First-principles data

## orthorhombic Au2O(SeO3)2 in #32
r²SCAN+rVV10 for the defects, against the other code's G0W0 band edges results
n-type doping limit below G0W0's conduction-band bottom: -0.47 eV

## BaCdAl4O8 in Imm2
r²SCAN for the defects, against the other code's G0W0 band edges results
n-type doping limit below G0W0's conduction-band bottom: 0.74 eV

## AlSbO4 in Cmmm
r²SCAN for the defects, against the other code's G0W0 band edges results
n-type doping limit below G0W0's conduction-band bottom: 0.54 eV

## orthorhombic sodium metatantalate in #62
r²SCAN for the defects, against the other code's G0W0 band edges results
n-type doping limit below G0W0's conduction-band bottom: -0.49 eV